Computed values

Crystal & System & Theory & Remark & Relative energy (rutile = 0) [meV per formula unit] \\
\hline
(Sr, H) co-doped anatase TiO$_2$ (1 Sr_Ti + 2 H_i in 16 f.u.) & minimum-energy configuration among those examined, at zero applied stress & r2SCAN+rVV10 & this method missed its lab check; the rutile cell can't hold a distortion that may lower it; these methods wrongly put other TiO2 phases below rutile & -19.5 \\
α-PbO$_2$-structured TiO$_2$ with 2 Bi replacing Ti and 1 vacant O site for every 8 formula units & minimum-energy configuration among those examined, at zero applied stress & HSE06 on r2SCAN+rVV10 geometries & the same calculation in r2SCAN+rVV10 missed its lab check; the α-PbO2-type cell is probably only metastable; the α-PbO2-type cell is partly reconstructed; these methods wrongly put other TiO2 phases below rutile; the α-PbO2-type cell's phonons weren't tested & -88.4 \\
(Sr, H) co-doped anatase TiO$_2$ (1 Sr_Ti + 2 H_i in 8 f.u.) & minimum-energy configuration among those examined, at zero applied stress & r2SCAN+rVV10 & this method missed its lab check; the rutile cell is partly reconstructed; these methods wrongly put other TiO2 phases below rutile & -64.0 \\
Ti-site co-substituted α-PbO$_2$-type TiO$_2$ (2 In + 2 Sb, 8-f.u. cell) & minimum-energy configuration among those examined, at zero applied stress & DFT (PBEsol) & the same calculation in r2SCAN+rVV10 missed its lab check; these methods wrongly put other TiO2 phases below rutile; the α-PbO2-type cell's phonons weren't tested & -57.0 \\
baddeleyite-type TiO2 with 4 Zr for Ti in 8 formula units & one quasi-random cell, stress-free & r2SCAN+rVV10 & not checked against measurements; functionals give different forms of the baddeleyite-type cell; these methods wrongly put other TiO2 phases below rutile; the baddeleyite-type cell's phonons weren't tested & -117.4 \\
α-PbO2-type TiO2 with 1 Sr for Ti and 2 Ta for Ti in 8 formula units & lowest arrangement found, stress-free & DFT (LDA) & the same calculation in r2SCAN+rVV10 missed its lab check; the α-PbO2-type cell is partly reconstructed; these methods wrongly put other TiO2 phases below rutile; the α-PbO2-type cell's phonons weren't tested & -164.2 \\
anatase TiO2 with 1 Al for Ti and 1 V for Ti in 8 formula units & lowest arrangement found, stress-free & DFT (LDA) & the same calculation in r2SCAN+rVV10 missed its lab check; these methods wrongly put other TiO2 phases below rutile & -1.8 \\
anatase-type TiO$_2$ with Ti-site co-doping by 1 Be and 2 Sb per 8 formula units & minimum-energy configuration among those examined, at zero applied stress & DFT (LDA) & the same calculation in r2SCAN+rVV10 missed its lab check; the rutile cell is partly reconstructed; these methods wrongly put other TiO2 phases below rutile & 104.8 \\